Simulation summary

Crystal	Space group	Case	Functional	Remark	Result
tetragonal VRuMo2O10	P4, #75	neutral B at an interstitial site, 28 atoms/cell	r²SCAN	doubtful	density of states within about 0.4 eV of the Fermi level 0.159 states/eV per atom; spin polarisation near the Fermi level 54.96 %; net spin moment of the cell 3 μB; largest spin moment on one atom 1.243 μB
hexagonal SrMg6Zn4	P-6m2, #187	neutral vacant Zn site (9-fold site), 33 atoms/cell	TM	-	density of states within about 0.4 eV of the Fermi level 0.401 states/eV per atom
tetragonal LaIrPdAs2	P4/nmm, #129	Zr dopant on a La site, 1 out of 8	optB88-vdW	-	density of states within about 0.4 eV of the Fermi level 0.437 states/eV per atom
Hf2CSn	R-3m	neutral Hf vacancy, 28-atom cell	r²SCAN	-	density of states within about 0.4 eV of the Fermi level 0.314 states/eV per atom
orthorhombic NbIr	Pnma, #62	-	TASK	-	density of states within about 0.4 eV of the Fermi level 0.574 states/eV per atom
tetragonal Ni6Zn2C	P4/mmm, #123	neutral vacant Ni site (12-fold site), 36 atoms/cell	vdW-DF2	doubtful: the average over energy may be far from the value at the Fermi level itself, and can even change the other way	density of states within about 0.4 eV of the Fermi level 0.624 states/eV per atom
Y4ZnN3	P63/mmc	neutral H interstitial, 48-atom cell	vdW-DF3-opt2	-	density of states within about 0.4 eV of the Fermi level 0.420 states/eV per atom
cubic CuAl7	Fm-3m, #225	neutral Cu antisite on the Al site (next to 10 Al and 2 Cu), 64 atoms/cell	r2SCAN+D3(BJ)-ATM	-	density of states within about 0.4 eV of the Fermi level 0.354 states/eV per atom